Calculated properties

baddeleyite-type HfO₂, Te_{O} defect, O site type: 3 × Hf at mean 2.08 Å, spin polarization 0 μB at q = +2 and 1 μB at q = +1; HSE06 (remark: it has rearranged away from the named sites; one charge is never the lowest (negative U); such values missed their lab check); emission width at 0 K (electron capture at charge +2) 0.52 eV
β-Si₃N₄ in P6₃/m, Ir_{Si} defect, N↑ − N↓ equivalent to 2 μB at q = -1 and 1 μB at q = -2; DD-r²SCAN (remark: the spin is unsure; such values missed their lab check); emission width at 0 K (electron capture at charge -1) 0.40 eV; emission width at 0 K (hole capture at charge -2) 0.47 eV
diamond cubic Si, Taᵢ defect, N↑ − N↓ equivalent to 1 μB at q = 0 and 0 μB at q = -1; DD-r²SCAN (remark: such values missed their lab check); emission width at 0 K (electron capture at charge 0) 0.09 eV; emission width at 0 K (hole capture at charge -1) 0.11 eV
4H-SiC in P6₃mc, B_{C} defect, k configuration on the C sublattice, M(q = 0) = 1 μ_B, M(q = -1) = 0 μ_B; HSE06 (remark: such values missed their lab check); emission width at 0 K (electron capture at charge 0) 0.44 eV